Simulation summary

r2SCAN+rVV10 gives BiPdO2Br (space group P4mm) (no spin) a ΔHf of -0.81 eV atom⁻¹.
DFT (r2SCAN) gives Ca2AsCl (space group R-3m) a ΔHf of -1.92 eV atom⁻¹.
r2SCAN+rVV10 predicts that RbBiFe2O5 (space group Cmc21) has a ΔHf of -1.64 eV atom⁻¹.
DFT (r2SCAN) predicts that RhPdPt₂ (space group P4/mmm) has a ΔHf of 0.00 eV atom⁻¹.
DFT (r2SCAN) predicts that ZrPdP (space group P-62m) has a ΔHf of -1.14 eV atom⁻¹.
Experiment gives Ni3(AsO4)2 (phase not stated) a formation enthalpy of -1849.3 kJ/mol (298.15 K). r2SCAN+U predicts that orthorhombic Ni₃(AsO₄)₂ has a ΔHf of -1.42 eV atom⁻¹.
r2SCAN+D4 predicts that Ac₃ScTe₆ (space group R3̄c) has a ΔHf of -1.73 eV atom⁻¹.
DFT (PBE) gives Y₃Pt₇Be₂ (space group R3̄m) a ΔHf of -1.04 eV atom⁻¹.
DFT (PBE) gives Na₂LiBN₂ (space group P4₂/mnm) a ΔHf of -0.54 eV atom⁻¹.
DFT (r2SCAN) gives Fe2P-type Pt₂Ge a ΔHf of -0.36 eV atom⁻¹.
DFT (r2SCAN) gives YAg3O (space group P4/nmm) a ΔHf of -1.31 eV atom⁻¹.
r2SCAN+D4 predicts that BPH₃F₅ (space group P2₁/m) has a ΔHf of -1.93 eV atom⁻¹.
PBE+D3 gives (C₃N₃Cl₃)(Cl₂)₂ (space group Cm) a ΔHf of -0.07 eV atom⁻¹.
r2SCAN+rVV10 gives Cu3SeS5 (space group P2/m) a ΔHf of -0.19 eV atom⁻¹.
DFT (r2SCAN) predicts that Mn₂MoSn (space group I4/mmm) has a ΔHf of 0.07 eV atom⁻¹.
DFT (r2SCAN) predicts that RuNbO₄ (space group Cmmm) has a ΔHf of -2.03 eV atom⁻¹.